NiCu₂ (Immm, No. 71) was studied in PBEsol, where its calculated E_gap equals 0.00 eV.

Within PET-OMAD-S (machine-learned potential), Li₃InGa (112̄0) (R3m, No. 160) (9.0 Å film) is found to have a γ_surf of 0.69 J m⁻².